First-principles data

| crystal | case | functional | remark | 0/-1 CTL with respect to the VBM of Si [eV] | 0/-2 CTL with respect to the VBM of Si [eV] | -1/-2 CTL with respect to the VBM of Si [eV] |
|---|---|---|---|---|---|---|
| regular Si-Si bond with added H and OH near the interface of nitrided SiO2 on Si(001) | 1.2 Å into the Si from interface 1 | HISS | one site in one model; one charge is only metastable; a lower structure may be missing; its rebonding leaves an atom further out short of a bond; the defect moves or rebonds away from this site; the same calculation in HSE06 missed its lab check | 3.02 | 2.46 | 1.90 |